[rev-vdW-DF2] orthorhombic HfAs (Cmcm, No. 63): computed band gap = 0.00 eV
[phonons alone in r2SCAN, at 300 K] rhombohedral ZrNb2C2 (R-3m, No. 166), spin-orbit: if heavy: phonon-limited electrical resistivity at 300 K (r2SCAN, including any spin-orbit correction) = 18.34 μΩ·cm, electron λ_mfp (300 K, r2SCAN, any SOC correction applied) = 13.0 nm
[Boltzmann equation in the hybrid HSE06] Ruddlesden-Popper Ba2ZrO4, temperature: 300: average κ_L at 300 K (HSE06, BTE) = 3.23 W/(m·K), HSE06 Boltzmann-transport lattice thermal conductivity κ_l along the poorest-conducting direction at 300 K = 2.62 W/(m·K), κ_L anisotropy (max/min) at 300 K from the HSE06 phonon BTE = 1.35, phonon ⟨Γ/ω⟩ at 300 K (HSE06, BTE) = 5.27 %, off-diagonal share of the lattice thermal conductivity at 300 K in an HSE06 BTE calculation = 9.93 %
[r2SCAN+rVV10, Reuss's bound at 300 K] rhombohedral NaSbTe2 (R-3m, No. 166): vdW-corrected r2SCAN Reuss bound on the bulk modulus at T = 300 K = 29.8 GPa
[phonons alone in PBEsol, with the spins held in order, at 300 K] rhombohedral Hf3FeCo8 (R3m, No. 160): phonon-limited electron mean free path at 300 K = 3.5 nm, ρ_ph(300 K) = 72.29 μΩ·cm
[r2SCANh] monoclinic Y2ZnO4 (C2/m, No. 12) (remark: without LO-TO splitting): highest optical phonon frequency at Γ = 702 1/cm
[DD-r2SCANH with spin-orbit coupling] orthorhombic perovskite CaHfO3: computed band gap = 7.21 eV
[Boltzmann equation in r2SCAN, with Lu's mass set to 27] Lu2ZrO5 (Cmcm), temperature: 300, grain: 20, mass of: Lu, mass: 27.0: coherence fraction κ_C/(κ_P + κ_C) at 300 K from r2SCAN BTE calculations with one element's mass modified = 3.61 %, four-phonon contribution to the total scattering rate of heat-carrying phonons at 300 K with one element's mass modified (BTE, r2SCAN) = 7.1 %, κ-weighted median phonon MFP at 300 K with mass substitution on one element (Boltzmann transport, r2SCAN meta-GGA) = 75.4 nm, lattice thermal conductivity along the a axis at 300 K from the Boltzmann transport equation in r2SCAN with the atomic mass of one element changed = 14.78 W/(m·K), b-axis lattice thermal conductivity at 300 K (BTE, r2SCAN) with the atomic mass of one element changed = 9.68 W/(m·K), r²SCAN Boltzmann transport lattice thermal conductivity κ_lat along c at 300 K with an artificial mass for one element = 15.50 W/(m·K)
[r2SCAN meta-GGA] rhombohedral Cr3Se8 (R-3, No. 148): net spin moment = 0.73 μB/atom
[r2SCAN+rVV10] tetragonal CaGa2Te4 (I422, No. 97): compression modulus = 32 GPa
[r2SCAN meta-GGA] (1 3 0) orthorhombic Mn5Al surface (Cmmm, No. 65): γ_surf = 1.91 J m⁻²
[HSE06 hybrid DFT] orthorhombic ScAl3N4 (Amm2, No. 38), temperature: 300: highest principal lattice thermal conductivity at 300 K from the Peierls–Boltzmann equation with the HSE06 hybrid functional = 122.04 W/(m·K), κ_L,avg (300 K, isotopically pure, BTE, HSE06) = 89.79 W/(m·K), Γ_4ph/Γ_total of heat-carrying modes (300 K, BTE, HSE06) = 2.0 %, κ-weighted median phonon MFP (HSE06, BTE, 300 K) = 91.1 nm, lattice thermal conductivity κ_a at 300 K (Boltzmann transport, HSE06 hybrid functional) = 122.04 W/(m·K), BTE-calculated LTC along the b axis at 300 K using HSE06 = 74.28 W/(m·K)